We ran RPA@r2SCAN on YTaN2O (C2/m) (remark: doubtful: it includes the strain energy of another functional's geometry) and found that its formation energy is -2.04 eV per atom.
We ran BEEF-vdW on Mn$_6$NiBi$_2$ (No. 189) (remark: not the ground state) and found that its formation energy is 0.31 eV per atom.
When NaYO2 (I41/amd) is calculated with DFT (PBEsol), the formation energy is -2.89 eV per atom.
When CaB2S4 (Cccm) is calculated with MACE-MPA-0 (machine-learned potential), the formation energy is -0.92 eV per atom.
When Cd$_3$Hg$_3$S$_2$Te$_4$ (No. 156) is calculated with DFT-LDA (remark: doubtful: it includes the strain energy of another functional's geometry), the formation energy is -0.23 eV per atom.
When Mn$_2$Cu$_3$CoO$_6$ (No. 12) is calculated with PBE+U, the formation energy is -1.38 eV per atom.
When ordered Cd$_2$Se$_{0.5}$S$_{0.5}$Po (No. 40) is calculated with r2SCAN+D3(BJ)+SOC (remark: doubtful: it includes the strain energy of another functional's geometry), the formation energy is -0.47 eV per atom.
When BaPbSn$_2$O$_6$ (No. 155) is calculated with r2SCAN meta-GGA, the formation energy is -2.05 eV per atom.
We ran MACE-MPA-0 (machine-learned potential) on orthorhombic PtCoNiSi6 (Imm2) and found that its formation energy is -0.42 eV per atom.
When SrSiVBiO$_8$ (No. 143) is calculated with DFT (PBEsol), the formation energy is -2.05 eV per atom.
When C18H10Cl2O2Se2 (P-1) is calculated with MACE-MPA-0+D3(BJ) (machine-learned potential), the formation energy is -0.17 eV per atom.
We ran DFT-LDA on LaY$_2$Lu$_3$O$_9$ (No. 8) (remark: doubtful: it includes the strain energy of another functional's geometry) and found that its formation energy is -3.81 eV per atom.
We ran HSE06+D3(BJ) on NbMo3Se7Te (P3m1) (remark: doubtful: it includes the strain energy of another functional's geometry) and found that its formation energy is -0.72 eV per atom.
When La$_5$AgSe$_8$ (No. 82) is calculated with vdW-DF2 (remark: doubtful: it includes the strain energy of another functional's geometry), the formation energy is -1.85 eV per atom.
When LuTaN$_2$ (No. 194) is calculated with PET-OMAD-S (machine-learned potential), the formation energy is -1.63 eV per atom.
We ran MS0 on SrZrPI (No. 160) and found that its formation energy is -1.11 eV per atom.
When KAlSTe (No. 24) is calculated with PET-OMat-S (machine-learned potential), the formation energy is -1.00 eV per atom.
We ran DFT (PBEsol) on SrCu$_2$GeS$_4$ (No. 121) and found that its formation energy is -0.80 eV per atom.
We ran DFT-LDA on Sc3Ir2Hg3 (P-62m) and found that its formation energy is -0.79 eV per atom.
When ordered Bi$_2$Se$_{0.5}$S$_{0.5}$Te$_2$ (No. 12) (C2/m order with 67% unlike pairs) is calculated with DFT-LDA (remark: doubtful: it includes the strain energy of another functional's geometry), the formation energy is -0.26 eV per atom.
When CsK$_2$Au$_3$Sb$_2$ (No. 166) is calculated with OFR2 (remark: doubtful: it includes the strain energy of another functional's geometry), the formation energy is -0.49 eV per atom.
We ran DFT (PBEsol) on RuCo$_4$NiAl$_2$ (No. 166) and found that its formation energy is -0.18 eV per atom.
We ran rev-vdW-DF2 on ordered SnS$_{1.5}$Te$_{0.5}$ (No. 156) and found that its formation energy is -0.36 eV per atom.
When NaAgTa$_2$N$_4$ (No. 1) is calculated with DFT (PBEsol) (remark: doubtful: it relaxed to a cell whose proportions differ from the given one's by over 8%), the formation energy is -0.70 eV per atom.
When Ni$_2$AuAl (No. 123) is calculated with MACE-MPA-0 (machine-learned potential), the formation energy is -0.33 eV per atom.
We ran DFT (PBEsol) on WCu4 (I4/m) and found that its formation energy is 0.37 eV per atom.
We ran r2SCAN meta-GGA on CdSnCl$_6$ (No. 148) and found that its formation energy is -1.16 eV per atom.
When TiReFe4 (F-43m) is calculated with DFT (PBEsol), the formation energy is -0.15 eV per atom.
We ran r2SCAN meta-GGA on Fe$_2$Co$_4$AlSi (No. 129) and found that its formation energy is -0.45 eV per atom.
We ran MACE-MPA-0 (machine-learned potential) on Y$_3$CoTe (No. 11) and found that its formation energy is -0.65 eV per atom.
We ran N12 on Sc2InB2N5 (P-1) and found that its formation energy is -0.74 eV per atom.
When SrTa2As2O11 (Cm) is calculated with DFT (PBEsol), the formation energy is -2.29 eV per atom.